Cl7I5Sn6 (#31), carriers: electrons | HSE06 with spin-orbit coupling where it matters, at 300 K | m*_DOS,e (HSE06) 1.50 m₀
(110)-oriented Al2MoO6 surface (#136) | r2SCAN | ionisation energy 7.48 eV
GeTc3 (#194), NSP calculation | r2SCAN | density 10.75 g/cm³ | atomization energy per atom 5.60 eV per atom | electronic DOS g(EF) 1.143 per eV per atom
beta1-NiZn (P4/mmm) | r2SCAN | density 8.91 g/cm³ | atomization energy per atom 3.32 eV per atom | electronic DOS g(EF) 0.272 per eV per atom